* monoclinic HfO2 (-111) surface after fluorination (18.3 × 10¹⁴ F atoms/cm²), surface F atom (bonded to Hf, and to Al of the adsorbate; 0.5 Å below the adsorbate-free surface's top heavy atom) beside intact adsorbed AlMe2Cl, surface concentration Γ = 0.76 nm⁻²: r2SCAN+rVV10 (remark: the surface is metastable, as it has a lower form; a bond of the surface opens) bond length F-Hf 2.03 Å, bond length F-Al (to the adsorbate) 1.85 Å